DFT results

We ran r²SCAN on a Ga atom (bonded to 4 O at 1.83 to 1.85 Å) in amorphous In-Ga-Zn oxide (In:Ga:Zn = 2:1:2) (defect-free, quenched sample 3) (remark: such values missed their lab check; a learned potential made the glass) and found that its ⁷¹Ga C_Q is -11.2 MHz and its EFG asymmetry parameter η is 0.84.
We ran optB88-vdW//rev-vdW-DF2 on the reaction CCHC(C)CHCCHC* → CCHC(C)CHC* + CHC* on Ru(10-11) (remark: the same calculation in rev-vdW-DF2 missed its lab check) and found that its E_TS − E_IS, with the adsorbed reactant as initial state is 1.00 eV.
We ran LAK with a full core hole on r2SCAN geometries on an O atom (neighbours Ga at 1.83 Å (which has 4 O), Ga at 1.88 Å (4 O), Ga at 2.01 Å (5 O)) in amorphous Ga2O3 (defect-free, quenched sample 4, 1 eV broadening, energy scale calibrated to ZnO's measured peak) (remark: such values missed their lab check; a learned potential made the glass) and found that its oxygen K-edge photoabsorption onset (defined by σ reaching 0.25 Mb) is 532.77 eV, its centroid energy of the O K-edge absorption spectrum between 528 and 548 eV is 538.59 eV, its O K-edge XANES peak energy (peak 1 of 3) is 534.4 eV, its energy of the 2nd of 3 maxima in the oxygen K-edge X-ray absorption spectrum is 538.6 eV and its O K-edge XANES peak position (peak 3 of 3) is 541.5 eV.
When a shorted capacitor of wurtzite GaN (0001) between Hf-ended HfN(111) electrodes (8 cation planes thick, rock-salt HfN strained to fit the film, single domain) is calculated with RPBE on r2SCAN+rVV10 geometries (remark: the same calculation in r2SCAN+rVV10 missed its lab check; an interface reacted; a band edge is near the Fermi level in r2SCAN+rVV10, so carriers may spill into the film; includes any change in the interface's bonding), the change in electron Schottky barrier height on polarization reversal (P away from minus toward the electrode) is 1.14 eV.
We ran r2SCAN ΔSCF on r2SCAN+rVV10 geometries on a C atom (in C2H3O2; bonded to 2 O and C) of reacted acetic acid (split into C2H3O2 (on Zn) and H (on O)) on hydroxylated wurtzite ZnO(0001), with 5.6 bridging OH per nm² (coverage 0.92 per nm²) (remark: not checked against measurements; the slab has an unscreened polarization field; other products may be lower; less sure, as electrons probably drifted into a level that the hole pulls down) and found that its ΔBE(C 1s) vs. C bonded to 2 O and C in AcOH(g) is -3.41 eV and its core-hole screening contribution to the C 1s binding energy shift with respect to C bound to 2 O and another C in gaseous AcOH is -2.11 eV.
We ran r2SCAN with half a core hole on an O atom (neighbours In at 2.05 Å (which has 4 O), In at 2.07 Å (6 O), In at 2.10 Å (5 O); 2.6 Å from the defect) at an O vacancy (charge 0; the missing O was bonded to 1 In, 1 Ga and 1 Zn; nearest metals Ga at 1.5 Å, Zn at 1.6 Å, In at 2.1 Å, In at 3.2 Å and In at 3.4 Å) in amorphous indium gallium zinc oxide with an atomic ratio of In:Ga:Zn = 4:2:3 (1 eV broadening, energy scale calibrated to ZnO's measured peak) (remark: such values missed their lab check; a learned potential made the glass) and found that its oxygen K-edge photoabsorption onset (defined by σ reaching 0.25 Mb) is 530.98 eV, its centroid energy of the O K-edge absorption spectrum between 528 and 548 eV is 538.47 eV, its O K-edge XANES peak energy (peak 1 of 4) is 532.7 eV, its energy of the 2nd of 4 maxima in the oxygen K-edge X-ray absorption spectrum is 535.5 eV, its O K-edge XANES peak position (peak 3 of 4) is 537.8 eV and its O K-edge XANES peak energy (peak 4 of 4) is 546.9 eV.
We ran HSE on O substituting for Se beside an empty Se site in the other Se sublayer of an unsupported 2H-WSe2 monolayer (remark: such sites, shapes and spins missed their lab check) and found that its total magnetic moment (spin only) in charge state +1 is 1 Bohr magnetons, its O–W bond length to the nearest neighbor (q = +1) is 2.01 Å, its Bader (QTAIM) charge of the O atom, q = +1 is -1.22 e, its total magnetic moment (spin only) in charge state 0 is 0.0 Bohr magnetons, its O–W bond length to the nearest neighbor (q = 0) is 2.04 Å and its Bader (QTAIM) charge of the O atom, q = 0 is -1.15 e.
We ran r2SCAN+rVV10 on Pca2_1 Hf0.5Zr0.5O2:(La,Ti) with 12.5% La and 6.25% Ti on the cation sublattice and 3.12% charge-compensating V_O on the O sublattice (stress-free, one quasi-random Hf13Zr13La4Ti2O62 cell) (remark: not checked against measurements) and found that its lattice parameter a is 5.273 Å, its cell parameter b is 5.128 Å and its c-axis lattice parameter is 5.145 Å.
We ran r2SCAN+rVV10 on a slab model of the orthorhombic Pca21 Hf0.5Zr0.5O2 (100) surface (free-standing, 6 cation layers) (polar axis c, Hf and Zr in alternate planes, at +3% biaxial strain, bare) (remark: not checked against measurements; it may have no barrier to the lower form; only metastable) and found that its average Bader charge per cation in cation layer 1 from the P+ surface is 2.57 e, its average Bader charge per cation in cation layer 2 from the P+ surface is 2.67 e, its average Bader charge per cation in cation layer 3 from the P+ surface is 2.68 e, its average Bader charge per cation in cation layer 4 from the P+ surface is 2.68 e, its average Bader charge per cation in cation layer 5 from the P+ surface is 2.66 e and its average Bader charge per cation in cation layer 6 from the P+ surface is 2.59 e.
We ran r2SCAN ΔSCF on r2SCAN+rVV10 geometries on a C atom (in C3H9Si; bonded to 3 H and Si; one of 2 alike) of reacted SiMe4 (split into C3H9Si (on Al and N) and CH3 (on Al)) on clean (10-10)-oriented AlN surface (coverage 1.08 per nm²) (remark: not checked against measurements; other products may be lower) and found that its core-level C 1s binding-energy shift (relative to C bonded to 3 H and Si in gaseous SiMe4) is -0.74 eV, its initial-state part of the C 1s shift (relative to C bonded to 3 H and Si in gaseous SiMe4) is 0.50 eV and its final-state (screening) part of the C 1s shift (relative to C bonded to 3 H and Si in gaseous SiMe4) is -1.24 eV.
We ran HSE06 (partly with r2SCAN force constants) + T-matrix and Boltzmann transport on vanadium replacing Si in 4H-SiC (4H polytype, quasi-cubic (k) Si site, charge +1, no free-carrier scattering, 1e20 defects/cm³) (remark: the same calculation in r2SCAN missed its lab check on dopants that give free carriers; the defect's scattering is probably a little low; from a small supercell, whose images affect the defect strongly) and found that its mean phonon-defect scattering rate τ⁻¹ at 2 THz from the force-constant perturbation V_K alone is 0.13 ns⁻¹, its mean phonon-defect scattering rate τ⁻¹ at 3 THz from the force-constant perturbation V_K alone is 0.63 ns⁻¹, its mean phonon-defect scattering rate τ⁻¹ at 4 THz from the force-constant perturbation V_K alone is 1.9 ns⁻¹, its mean phonon-defect scattering rate τ⁻¹ at 6 THz from the force-constant perturbation V_K alone is 9.3 ns⁻¹, its mean phonon-defect scattering rate τ⁻¹ at 8 THz from the force-constant perturbation V_K alone is 43 ns⁻¹ and its mean phonon-defect scattering rate τ⁻¹ at 12 THz from the force-constant perturbation V_K alone is 31 ns⁻¹.
When the Cu interstitial (Cu_i) in orthorhombic GeSe is calculated with r2SCAN+rVV10 with HSE06 band edges (remark: a lower state may be missing), the highest stable charge state is 1 e and the lower end of the stable charge-state range is -1 e.
When the Li–N complex (LiZn–NO) in ZnGaInO4 (space group P2/m, #10) (Ga and Zn ordered in rows, charge +3, spin 1/2, on the O site with 2 Ga and 2 Zn at a mean 1.99 Å, about C1 symmetry, nucleus: N with 2 O at 1.32 to 1.38 Å and 1 Li at 1.86 Å, part of the defect and with the most spin) is calculated with PBEsol on HSE06 geometries, the ¹⁴N isotropic hyperfine coupling constant is 22.3 MHz, the ¹⁴N anisotropic hyperfine constant b (A∥ = a + 2b) is 34.3 MHz, the C_Q(¹⁴N) is 5.11 MHz and the net spin within the atom's Voronoi cell is 0.553 electrons.
When an In atom (bonded to 5 O; 3.42 Å from the defect) at interstitial H (charge +1; as a hydroxyl; nearest metals Ga at 2.4 Å, In at 2.6 Å, In at 2.9 Å, In at 3.1 Å and In at 3.3 Å) in amorphous indium gallium zinc oxide with an atomic ratio of In:Ga:Zn = 10:1:1 is calculated with r²SCAN (remark: such values missed their lab check, which had only other elements; a learned potential made the glass; includes a lasting rearrangement of the glass), the quadrupole coupling constant C_Q of ¹¹⁵In is 296 MHz and the EFG asymmetry parameter η is 0.24.
We ran binary-encounter-Bethe (BEB) theory on Hartree-Fock orbitals with an ωB97M-V threshold on gaseous HfF3(NH3) (name: amminetrifluorohafnium) (remark: not checked against measurements; Hartree-Fock's electronic state may differ from DFT's) and found that its Maxwell-averaged electron ionisation rate coefficient ⟨σv⟩ at T_e = 2 eV is 5.6e-16 m³/s, its Maxwell-averaged electron ionisation rate coefficient ⟨σv⟩ at T_e = 3 eV is 2.6e-15 m³/s, its Maxwell-averaged electron ionisation rate coefficient ⟨σv⟩ at T_e = 5 eV is 1.2e-14 m³/s and its Maxwell-averaged electron ionisation rate coefficient ⟨σv⟩ at T_e = 10 eV is 5.5e-14 m³/s.
When the gas-phase dissociative electron attachment e⁻ + Pt(CO)2(NCMe) → Pt(CO)2⁻ + MeCN (NCMe: acetonitrile) is calculated with r2SCAN-D4//ωB97X-D3(BJ) (remark: not checked against measurements), the thermochemical threshold E_th(0 K) is -0.65 eV.
We ran RPBE//rev-vdW-DF2 on the reaction Ir(C2H4)2(acac)* → Ir(CH3C(O)CC(CH3)O)(C2H4)2* + H* on Ir(211) (acac: acetylacetonate) (remark: it probably has a faster way to split) and found that its E_TS − E_IS, with the adsorbed reactant as initial state is 0.57 eV and its transition-state energy referenced to the vapor-phase reactant is 0.11 eV.
When an isolated neutral Cl–Sc atom pair (lowest electronic state found, relative to the separate atoms) is calculated with scalar-relativistic MP2 (remark: not checked against measurements), the two-body interaction energy at 1 Å separation is 78.11 eV, the two-body interaction energy at 1.1 Å separation is 51.88 eV, the two-body interaction energy at 1.2 Å separation is 35.00 eV, the two-body interaction energy at 1.3 Å separation is 22.14 eV, the two-body interaction energy at 1.4 Å separation is 13.25 eV and the two-body interaction energy at 1.5 Å separation is 7.023 eV.
When WF6 adsorbed on a bare In0.5Ga0.5As(110) slab (coverage 0.69 per nm², intact) is calculated with r2SCAN+rVV10 (remark: the alloy is an ordered stand-in), the shortest W-As bond length between adsorbate and surface is 2.82 Å and the maximum change in W–F bond length upon adsorption is 0.122 Å.
We ran DD-PBE0 on HSE06 geometries on the O self-interstitial (O_i) in hexagonal La2O3 (charge -1, spin 1/2, about C2h symmetry) (remark: this charge is never the stable one) and found that its sum of La atomic spin populations is -0.01 electrons and its sum of O atomic spin populations is 1.01 electrons.
We ran harmonic transition-state theory on optB88-vdW//rev-vdW-DF2 on the reaction Ti(CH3)(Cp)* → Ti(CH3)* + (Cp)* on Al-terminated Al3Ti(110) (remark: the same calculation in rev-vdW-DF2 missed its lab check on barriers; the saddle has no imaginary mode on a rigid slab; a much lower path may exist; DFT didn't follow the whole path) and found that its log10 k_fwd (s⁻¹) at 200 °C is -3.6, its log10 k_fwd (s⁻¹) at 300 °C is -0.4, its log10 k_fwd (s⁻¹) at 400 °C is 1.9 and its log10 of the reverse rate coefficient in s⁻¹ per surface site at 300 °C, for unit coverages of the reacting species is 9.5.
When gaseous [BH2(vinyl)]2 is calculated with PBE0-D3(BJ), the molecular dipole is 0.00 D, the highest occupied molecular orbital eigenvalue, ε_HOMO is -7.61 eV, the calculated HOMO–LUMO gap is 6.13 eV, the zero-point vibrational correction is 347.7 kJ/mol, the standard-state entropy at 298 K is 346 J/(mol K) and the strongest IR band position (harmonic) is 1666 1/cm.
We ran ωB97M-V//ωB97X-D3(BJ) on the gas-phase dissociation nPrOH⁺ → nPr⁺ (rearranged) + OH (parent molecule: 1-propanol) (remark: not checked against measurements) and found that its 0 K dissociation energy is 1.32 eV.
We ran rev-vdW-DF2 on Pt2 cluster on H-terminated Si(111) (one H per top Si atom) (lowest form found, including any reaction with the surface) (remark: the same calculation in r2SCAN+rVV10 missed its lab check; it reacts with the surface, and a lower structure may well be missing; the program warned about an electronic state) and found that its cohesive energy per atom of the adsorbed cluster, including its bonding to the surface, vs. free atoms (positive = bound) is 4.78 eV.
We ran transition-state theory on HSE06-D3(BJ)//r2SCAN+rVV10 on tricarbonyl(1,3-cyclohexadiene)ruthenium adsorbed on a full inhibitor layer of butanal (bound by butanal → C4H8O*; 0.9 per nm²) on amorphous Si3N4 with surface densities of 4.3 NH2 and 4.3 NH per nm² (1.16 nm² cell, gas at 10 Pa) (remark: not checked against measurements; one patch of a glass that a learned potential made; the slab has a lower form; with estimated vibrations) and found that its log10 θ_eq of the intact molecule at 250 °C, neglecting reactions is -6.3.
When the reaction Si-C + HBr → Si-Br + H-C of one molecule with one Si-C bond in amorphous SiBCN containing 8 atomic percent hydrogen (modeled as Si28B24N54C8H10) (lowest found in a search over such bonds) is calculated with PBE0-D3(BJ) on r2SCAN+rVV10 geometries (remark: barely checked against measurements; the glass is a bond-switching model; this glass's gap and easiest reactions may be those of defects; probably about 0.2 eV too low, to judge by coupled cluster on molecules; the molecule may have easier ways to react), the E(TS) − E(free molecule) − E(empty glass) is 0.95 eV.
We ran r2SCAN+rVV10 on EtI adsorbed on amorphous Al2O3 with 7.2 OH per nm² (coverage 0.90 per nm², intact) (remark: one small patch, and a learned potential made the glass; the surface is metastable, as it has a lower form) and found that its energy cost of deforming the surface to its adsorbed geometry is 0.11 eV, its energy cost of distorting the adsorbate from its free geometry to its adsorbed geometry is 0.00 eV, its E_int between the deformed adsorbate and surface is -0.76 eV and its change in nonlocal dispersion energy on adsorption is -0.31 eV.
We ran RPBE on rescaled rev-vdW-DF2 geometries on Mg substituting for one Si atom in the top layer of the Co/Si-terminated CoSi(100) surface (remark: the same calculation in rev-vdW-DF2 missed its lab check on pure metals) and found that its segregation energy E_seg with respect to the same type of site at a depth of 4.4 Å (negative if this site is favoured) is -0.55 eV.
When a C atom (bonded to N and 2 C; C-N 1.35 Å, C-C 1.40 to 1.41 Å) of intact adsorbed benzotriazole on hydroxylated monoclinic HfO2(-111), with 2.3 terminal OH and 2.3 bridging OH per nm² (coverage 0.76 per nm²) is calculated with r2SCAN+rVV10, the height along the surface normal, measured from the adsorbate-free slab's topmost heavy atom is 2.6 Å.
We ran B2GP-PLYP-D3(BJ)//ωB97X-D3(BJ) on the gas-phase ion-pair formation e⁻ + SnH2(vinyl) → SnH2⁺ (as loosely held pieces) + C2H3⁻ + e⁻ (remark: not checked against measurements) and found that its thermochemical threshold E_th(0 K) is 9.10 eV.
When an isolated neutral Ne–Sc atom pair (lowest electronic state found) is calculated with scalar-relativistic r2SCAN, the energy of the second-lowest electron configuration found relative to the lowest at r = 1.6 Å is 0.43 eV, the energy of the second-lowest electron configuration found relative to the lowest at r = 1.8 Å is 0.20 eV, the energy of the second-lowest electron configuration found relative to the lowest at r = 2 Å is 0.07 eV, the energy of the second-lowest electron configuration found relative to the lowest at r = 2.2 Å is 0.01 eV, the energy of the second-lowest electron configuration found relative to the lowest at r = 2.4 Å is 0.06 eV and the energy of the second-lowest electron configuration found relative to the lowest at r = 2.6 Å is 0.08 eV.
When the gas-phase dissociation Zr(iPr)Cl3⁺ → Zr(iPr)Cl2⁺ + Cl is calculated with ωB97M-V//ωB97X-D3(BJ) (remark: not checked against measurements), the 0 K dissociation energy is 3.11 eV.